r2SCAN+rVV10 run on Al(111) deposited on Se(10-10) (remark: this method failed a lab check: work of separation) finished: work per unit area to separate the interface into two free surfaces = 1.42 J/m2